formula; system; theory; remark; result
gaseous WF2Cl; name: chlorodifluorotungsten; G0W0@ωB97X-D3(BJ)//ωB97X-D3(BJ); not checked against measurements; "binding energy of occupied level 7, counted from the highest, with levels of like energy grouped 13.9 eV; binding energy of occupied level 8, counted from the highest, with levels of like energy grouped 15.3 eV; binding energy of occupied level 9, counted from the highest, with levels of like energy grouped 15.9 eV; binding energy of occupied level 10, counted from the highest, with levels of like energy grouped 16.3 eV; binding energy of occupied level 11, counted from the highest, with levels of like energy grouped 16.7 eV; binding energy of occupied level 12, counted from the highest, with levels of like energy grouped 25.1 eV"
gaseous Si(CH2Ph)Cl3; name: (benzyl)trichlorosilane; G0W0@ωB97X-D3(BJ)//ωB97X-D3(BJ); -; "binding energy of occupied level 7, counted from the highest, with levels of like energy grouped 12.7 eV; binding energy of occupied level 8, counted from the highest, with levels of like energy grouped 12.8 eV; binding energy of occupied level 9, counted from the highest, with levels of like energy grouped 13.8 eV; binding energy of occupied level 10, counted from the highest, with levels of like energy grouped 14.2 eV; binding energy of occupied level 11, counted from the highest, with levels of like energy grouped 14.3 eV; binding energy of occupied level 12, counted from the highest, with levels of like energy grouped 14.7 eV"
gaseous MoO(OEt); name: ethoxooxomolybdenum; G0W0@ωB97X-D3(BJ)//ωB97X-D3(BJ); not checked against measurements; "binding energy of occupied level 7, counted from the highest, with levels of like energy grouped 11.9 eV; binding energy of occupied level 8, counted from the highest, with levels of like energy grouped 12.3 eV; binding energy of occupied level 9, counted from the highest, with levels of like energy grouped 12.6 eV; binding energy of occupied level 10, counted from the highest, with levels of like energy grouped 12.7 eV; binding energy of occupied level 11, counted from the highest, with levels of like energy grouped 12.9 eV; binding energy of occupied level 12, counted from the highest, with levels of like energy grouped 13.9 eV"
gaseous NF; name: nitrogen monofluoride; G0W0@ωB97X-D3(BJ)//ωB97X-D3(BJ); not checked against measurements; "binding energy of occupied level 7, counted from the highest, with levels of like energy grouped 26.3 eV; binding energy of occupied level 8, counted from the highest, with levels of like energy grouped 40.4 eV; binding energy of occupied level 9, counted from the highest, with levels of like energy grouped 41.9 eV"
gaseous Ga(NCO)2; name: bis(isocyanato)gallium; G0W0@ωB97X-D3(BJ)//ωB97X-D3(BJ); not checked against measurements; "binding energy of occupied level 7, counted from the highest, with levels of like energy grouped 16.4 eV; binding energy of occupied level 8, counted from the highest, with levels of like energy grouped 17.3 eV; binding energy of occupied level 9, counted from the highest, with levels of like energy grouped 17.8 eV; binding energy of occupied level 10, counted from the highest, with levels of like energy grouped 18.8 eV; binding energy of occupied level 11, counted from the highest, with levels of like energy grouped 27.7 eV; binding energy of occupied level 12, counted from the highest, with levels of like energy grouped 29.0 eV"
gaseous BN; name: boron mononitride; G0W0@ωB97X-D3(BJ)//ωB97X-D3(BJ); not checked against measurements; "binding energy of occupied level 7, counted from the highest, with levels of like energy grouped 25.0 eV; binding energy of occupied level 8, counted from the highest, with levels of like energy grouped 26.8 eV"
gaseous Si(vinyl)Cl2; name: dichloro(vinyl)silicon; G0W0@ωB97X-D3(BJ)//ωB97X-D3(BJ); not checked against measurements; "binding energy of occupied level 7, counted from the highest, with levels of like energy grouped 13.3 eV; binding energy of occupied level 8, counted from the highest, with levels of like energy grouped 14.1 eV; binding energy of occupied level 9, counted from the highest, with levels of like energy grouped 15.0 eV; binding energy of occupied level 10, counted from the highest, with levels of like energy grouped 16.1 eV; binding energy of occupied level 11, counted from the highest, with levels of like energy grouped 17.3 eV; binding energy of occupied level 12, counted from the highest, with levels of like energy grouped 19.9 eV"
gaseous SnOF; name: fluorooxotin; G0W0@ωB97X-D3(BJ)//ωB97X-D3(BJ); not checked against measurements; "binding energy of occupied level 7, counted from the highest, with levels of like energy grouped 14.2 eV; binding energy of occupied level 8, counted from the highest, with levels of like energy grouped 14.6 eV; binding energy of occupied level 9, counted from the highest, with levels of like energy grouped 16.6 eV; binding energy of occupied level 10, counted from the highest, with levels of like energy grouped 27.7 eV; binding energy of occupied level 11, counted from the highest, with levels of like energy grouped 29.9 eV; binding energy of occupied level 12, counted from the highest, with levels of like energy grouped 35.1 eV"
gaseous Zr(NHMe)4; name: tetrakis(methylamido)zirconium; G0W0@ωB97X-D3(BJ)//ωB97X-D3(BJ); not checked against measurements; "binding energy of occupied level 7, counted from the highest, with levels of like energy grouped 14.6 eV; binding energy of occupied level 8, counted from the highest, with levels of like energy grouped 15.5 eV; binding energy of occupied level 9, counted from the highest, with levels of like energy grouped 15.6 eV; binding energy of occupied level 10, counted from the highest, with levels of like energy grouped 15.8 eV; binding energy of occupied level 11, counted from the highest, with levels of like energy grouped 21.0 eV; binding energy of occupied level 12, counted from the highest, with levels of like energy grouped 26.0 eV"
gaseous RhF2Cl; name: chlorodifluororhodium; G0W0@ωB97X-D3(BJ)//ωB97X-D3(BJ); not checked against measurements; "binding energy of occupied level 7, counted from the highest, with levels of like energy grouped 12.5 eV; binding energy of occupied level 8, counted from the highest, with levels of like energy grouped 13.2 eV; binding energy of occupied level 9, counted from the highest, with levels of like energy grouped 13.4 eV; binding energy of occupied level 10, counted from the highest, with levels of like energy grouped 13.9 eV; binding energy of occupied level 11, counted from the highest, with levels of like energy grouped 14.4 eV; binding energy of occupied level 12, counted from the highest, with levels of like energy grouped 14.7 eV"
gaseous SOBr; name: bromooxosulfur; G0W0@ωB97X-D3(BJ)//ωB97X-D3(BJ); not checked against measurements; "binding energy of occupied level 7, counted from the highest, with levels of like energy grouped 12.1 eV; binding energy of occupied level 8, counted from the highest, with levels of like energy grouped 14.3 eV; binding energy of occupied level 9, counted from the highest, with levels of like energy grouped 15.2 eV; binding energy of occupied level 10, counted from the highest, with levels of like energy grouped 15.7 eV; binding energy of occupied level 11, counted from the highest, with levels of like energy grouped 15.8 eV; binding energy of occupied level 12, counted from the highest, with levels of like energy grouped 16.1 eV"
gaseous Co(CO)3(NO); name: tricarbonyl(nitrosyl)cobalt; G0W0@ωB97X-D3(BJ)//ωB97X-D3(BJ); "not checked against measurements; spin-contaminated"; "binding energy of occupied level 7, counted from the highest, with levels of like energy grouped 15.4 eV; binding energy of occupied level 8, counted from the highest, with levels of like energy grouped 15.4 eV; binding energy of occupied level 9, counted from the highest, with levels of like energy grouped 16.3 eV; binding energy of occupied level 10, counted from the highest, with levels of like energy grouped 16.4 eV; binding energy of occupied level 11, counted from the highest, with levels of like energy grouped 16.7 eV; binding energy of occupied level 12, counted from the highest, with levels of like energy grouped 17.1 eV"
gaseous W(CO)(N2); name: carbonyl(dinitrogen)tungsten; G0W0@ωB97X-D3(BJ)//ωB97X-D3(BJ); "not checked against measurements; a ground state's spin is unsure"; "binding energy of occupied level 7, counted from the highest, with levels of like energy grouped 14.5 eV; binding energy of occupied level 8, counted from the highest, with levels of like energy grouped 14.8 eV; binding energy of occupied level 9, counted from the highest, with levels of like energy grouped 16.2 eV; binding energy of occupied level 10, counted from the highest, with levels of like energy grouped 16.7 eV; binding energy of occupied level 11, counted from the highest, with levels of like energy grouped 17.9 eV; binding energy of occupied level 12, counted from the highest, with levels of like energy grouped 20.2 eV"
gaseous YCp2(SH); name: bis(cyclopentadienyl)(sulfanyl)yttrium; G0W0@ωB97X-D3(BJ)//ωB97X-D3(BJ); not checked against measurements; "binding energy of occupied level 7, counted from the highest, with levels of like energy grouped 12.9 eV; binding energy of occupied level 8, counted from the highest, with levels of like energy grouped 13.2 eV; binding energy of occupied level 9, counted from the highest, with levels of like energy grouped 13.6 eV; binding energy of occupied level 10, counted from the highest, with levels of like energy grouped 13.9 eV; binding energy of occupied level 11, counted from the highest, with levels of like energy grouped 17.6 eV; binding energy of occupied level 12, counted from the highest, with levels of like energy grouped 18.1 eV"
gaseous Ga(PH3); name: (phosphine)gallium; G0W0@ωB97X-D3(BJ)//ωB97X-D3(BJ); not checked against measurements; "binding energy of occupied level 7, counted from the highest, with levels of like energy grouped 14.4 eV; binding energy of occupied level 8, counted from the highest, with levels of like energy grouped 21.4 eV; binding energy of occupied level 9, counted from the highest, with levels of like energy grouped 25.4 eV"
gaseous Ir(EtCp)(CO); name: carbonyl(ethylcyclopentadienyl)iridium; G0W0@ωB97X-D3(BJ)//ωB97X-D3(BJ); "not checked against measurements; a ground state's spin is unsure"; "binding energy of occupied level 7, counted from the highest, with levels of like energy grouped 9.4 eV; binding energy of occupied level 8, counted from the highest, with levels of like energy grouped 10.0 eV; binding energy of occupied level 9, counted from the highest, with levels of like energy grouped 10.5 eV; binding energy of occupied level 10, counted from the highest, with levels of like energy grouped 10.8 eV; binding energy of occupied level 11, counted from the highest, with levels of like energy grouped 12.6 eV; binding energy of occupied level 12, counted from the highest, with levels of like energy grouped 13.0 eV"
gaseous RhCp(SMe2); name: (cyclopentadienyl)(dimethyl sulfide)rhodium; G0W0@ωB97X-D3(BJ)//ωB97X-D3(BJ); "not checked against measurements; a ground state's spin is unsure"; "binding energy of occupied level 7, counted from the highest, with levels of like energy grouped 8.1 eV; binding energy of occupied level 8, counted from the highest, with levels of like energy grouped 8.6 eV; binding energy of occupied level 9, counted from the highest, with levels of like energy grouped 9.2 eV; binding energy of occupied level 10, counted from the highest, with levels of like energy grouped 9.8 eV; binding energy of occupied level 11, counted from the highest, with levels of like energy grouped 10.0 eV; binding energy of occupied level 12, counted from the highest, with levels of like energy grouped 10.5 eV"
gaseous RhCp(C2H4)(CO); name: carbonyl(cyclopentadienyl)(ethylene)rhodium; G0W0@ωB97X-D3(BJ)//ωB97X-D3(BJ); not checked against measurements; "binding energy of occupied level 7, counted from the highest, with levels of like energy grouped 10.9 eV; binding energy of occupied level 8, counted from the highest, with levels of like energy grouped 12.7 eV; binding energy of occupied level 9, counted from the highest, with levels of like energy grouped 13.4 eV; binding energy of occupied level 10, counted from the highest, with levels of like energy grouped 13.7 eV; binding energy of occupied level 11, counted from the highest, with levels of like energy grouped 14.2 eV; binding energy of occupied level 12, counted from the highest, with levels of like energy grouped 14.5 eV"
gaseous TiCl(NH2)3; name: triamidochlorotitanium; G0W0@ωB97X-D3(BJ)//ωB97X-D3(BJ); not checked against measurements; "binding energy of occupied level 7, counted from the highest, with levels of like energy grouped 23.4 eV; binding energy of occupied level 8, counted from the highest, with levels of like energy grouped 26.0 eV"
gaseous FeBr(CO)4; name: bromotetracarbonyliron; G0W0@ωB97X-D3(BJ)//ωB97X-D3(BJ); not checked against measurements; "binding energy of occupied level 7, counted from the highest, with levels of like energy grouped 9.8 eV; binding energy of occupied level 8, counted from the highest, with levels of like energy grouped 9.9 eV; binding energy of occupied level 9, counted from the highest, with levels of like energy grouped 10.1 eV; binding energy of occupied level 10, counted from the highest, with levels of like energy grouped 10.4 eV; binding energy of occupied level 11, counted from the highest, with levels of like energy grouped 10.5 eV; binding energy of occupied level 12, counted from the highest, with levels of like energy grouped 10.7 eV"
gaseous ReO2(NH2); name: amidodioxorhenium; G0W0@ωB97X-D3(BJ)//ωB97X-D3(BJ); not checked against measurements; "binding energy of occupied level 7, counted from the highest, with levels of like energy grouped 14.6 eV; binding energy of occupied level 8, counted from the highest, with levels of like energy grouped 16.7 eV; binding energy of occupied level 9, counted from the highest, with levels of like energy grouped 18.6 eV; binding energy of occupied level 10, counted from the highest, with levels of like energy grouped 28.1 eV; binding energy of occupied level 11, counted from the highest, with levels of like energy grouped 28.4 eV; binding energy of occupied level 12, counted from the highest, with levels of like energy grouped 29.3 eV"
gaseous Zr(OEt); name: ethoxozirconium; G0W0@ωB97X-D3(BJ)//ωB97X-D3(BJ); not checked against measurements; "binding energy of occupied level 7, counted from the highest, with levels of like energy grouped 16.2 eV; binding energy of occupied level 8, counted from the highest, with levels of like energy grouped 16.5 eV; binding energy of occupied level 9, counted from the highest, with levels of like energy grouped 20.6 eV; binding energy of occupied level 10, counted from the highest, with levels of like energy grouped 24.2 eV; binding energy of occupied level 11, counted from the highest, with levels of like energy grouped 30.3 eV; binding energy of occupied level 12, counted from the highest, with levels of like energy grouped 36.5 eV"
gaseous Nb(NtBu)(OH)2; name: (tert-butylimido)dihydroxoniobium; G0W0@ωB97X-D3(BJ)//ωB97X-D3(BJ); not checked against measurements; "binding energy of occupied level 7, counted from the highest, with levels of like energy grouped 12.1 eV; binding energy of occupied level 8, counted from the highest, with levels of like energy grouped 12.2 eV; binding energy of occupied level 9, counted from the highest, with levels of like energy grouped 12.9 eV; binding energy of occupied level 10, counted from the highest, with levels of like energy grouped 13.1 eV; binding energy of occupied level 11, counted from the highest, with levels of like energy grouped 13.8 eV; binding energy of occupied level 12, counted from the highest, with levels of like energy grouped 15.1 eV"
gaseous CuCp; name: (cyclopentadienyl)copper; G0W0@ωB97X-D3(BJ)//ωB97X-D3(BJ); not checked against measurements; "binding energy of occupied level 7, counted from the highest, with levels of like energy grouped 17.2 eV; binding energy of occupied level 8, counted from the highest, with levels of like energy grouped 17.6 eV; binding energy of occupied level 9, counted from the highest, with levels of like energy grouped 22.0 eV; binding energy of occupied level 10, counted from the highest, with levels of like energy grouped 26.5 eV"